Simulation summary

La$_{4}$SnSe$_{3}$ [I4/mmm], (100) surface, 15.4 Å thick; HSE06 hybrid DFT; density of states within about 0.2 eV of the Fermi level 0.366 states/eV per atom
FrTl$_{3}$I$_{4}$ [Cmmm], neutral Tl-on-I antisite (TlI) (next to 1 Fr and 5 Tl), 32-atom supercell; HSE06 hybrid DFT; calculated widest gap near the Fermi level 1.727 eV; calculated gap between filled and empty levels 0.629 eV; net spin moment of the cell 2 μB; largest spin moment on one atom 0.539 μB
Mg4Cu5Zn [P4/mmm], (110) surface, 6.5 Å film; r2SCAN meta-GGA (remark: doubtful); density of states within about 0.2 eV of the Fermi level 0.302 states/eV per atom
Ta$_{2}$NbMo$_{3}$ [P4/mmm], (110) surface, 6.8 Å thick; HISS (remark: doubtful); density of states within about 0.2 eV of the Fermi level 0.861 states/eV per atom